Calculated properties

| Crystal | Space group | System | Method | Remark | Result |
|---|---|---|---|---|---|
| Au3InSb2 | I4/mmm | (100) surface, 7.9 Å film | hybrid DFT (HSE06) | - | E_vac − E_F 4.7 eV |
| Li2HgSnS3Te | Cm | - | PET-OMAD-S+D3(BJ) (machine-learned potential) | - | bulk modulus 40 GPa |
| Pd6AuZn2 | - | (010) surface slab, approximately 11 Å in thickness, {001}-oriented with respect to the parent tetragonal axes | DFT (PBEsol) | doubtful | average DOS within approximately ±0.2 eV of the Fermi level 0.614 states/eV per atom |
| Hf2Ni3CuAl2 | P3m1 | (11-20) surface plane, film thickness 8.2 Å | r2SCAN+rVV10 | - | surface energy γ 2.5 J/m^2 |
| LaPd4In2 | I4/mmm | (101) surface plane, film thickness 13.1 Å | r2SCAN+SOC | - | calculated energy gap 0.0 eV |
| Co2ZnAl3 | P4/mmm | (101) surface plane, film thickness 10.9 Å | hybrid DFT (HSE06) | - | average DOS within approximately ±0.2 eV of the Fermi level 0.293 states/eV per atom; spin polarisation of the electronic states near the Fermi level -6.12 %; maximum local spin moment 1.770 Bohr magnetons |
| SiSSe | C2/m | B substituting for Si, 1 in 12 | HSE06+D3(BJ) | - | calculated widest gap in the density of states around E_F 2.513 eV; total spin moment per cell 1 Bohr magnetons; maximum local spin moment 0.201 Bohr magnetons |
| AgAuS2 | C2/m | neutral vacant gold site, supercell size: 36 atoms | DFT (r2SCAN) | - | calculated widest gap in the density of states around E_F 0.205 eV; calculated energy separation between the highest filled and lowest empty states 0.000 eV |